With GGA-PBEsol, we obtain for a (100)-oriented surface of FeTi2Si2 (P4/mbm) (6.0 Å thick film) a total magnetic moment per atom of 0.0 Bohr magnetons per atom.

With BEEF-vdW, we obtain for a (110)-oriented surface of Mn2CoAl (P4mm) (6.0 Å thick film) a total magnetic moment per atom of 2.0 Bohr magnetons per atom.

Calculations on a film with its surfaces parallel to the (001) planes of HfVO4 (t_film ≈ 10 Å, surface ∥ parent {110}_tet, Se replacing the outermost O) with DFT-LDA (remark: doubtful: the k-mesh, or the interpolation on it, may be too coarse) yield a total magnetic moment per atom of 0.2 Bohr magnetons per atom.

With r2SCAN+rVV10, we obtain for the (010) surface of MnFeB2 (Amm2) (4.3 Å film) a total magnetic moment per atom of 1.3 Bohr magnetons per atom.

Calculations on Mo4ReS9Te (Cm) with rVV10 yield a total magnetic moment per atom of 0.0 Bohr magnetons per atom.

Calculations on a (110)-oriented surface of RhCo3 (P4/mmm) (7.2 Å thick film) with r²SCAN yield a total magnetic moment per atom of 1.7 Bohr magnetons per atom.

Calculations on Na3VBr6 (C2) with r²SCAN yield a total magnetic moment per atom of 0.2 Bohr magnetons per atom.

With r²SCAN, we obtain for a (11-20)-oriented surface of CoAgAl2 (P-3m1) (8.5 Å thick film) a total magnetic moment per atom of 0.3 Bohr magnetons per atom.

With HSE, we obtain for a (11-20)-oriented surface of CuAlF6 (R-3) (7.3 Å thick film) a total magnetic moment per atom of 0.1 Bohr magnetons per atom.

Calculations on Ir3Co2 (R-3m) with DFT-LDA yield a total magnetic moment per atom of 0.6 Bohr magnetons per atom.

Calculations on the (100) surface of Sc2V3O8 (C2/m) (5.0 Å film) with GGA-PBEsol yield a total magnetic moment per atom of 0.4 Bohr magnetons per atom.

Calculations on a film with its surfaces parallel to the (10-10) planes of Ca2Pd4InSn (approximately 8 Å thick, with Eu on the outermost Ca sites) with HSE12s yield a total magnetic moment per atom of 0.9 Bohr magnetons per atom.